Ta4Nb3C7 [R-3m] by PBEsol -> volume 11.0 Å³/atom
ZnCdW2O8 [P2], +1.6% uniaxial strain along [100] by PBE -> computed smallest direct gap 3.021 eV
GeS [Cmcm] by rev-vdW-DF2 -> energy relative to the Pnma structure 39.99 meV/atom
BaCaHf2O6 [Pmm2] by SevenNet-l3i5 (machine-learned potential) (remark: without LO-TO splitting) -> highest zone-center phonon frequency 786 cm-1